KCdSbBrF₅ in P1, #1 | GGA-PBEsol | formation energy: -2.15 eV/atom
InGaBAs₃ in Imm2, #44 | PET-MAD-S 1.6 (machine-learned potential) | formation energy: -0.09 eV/atom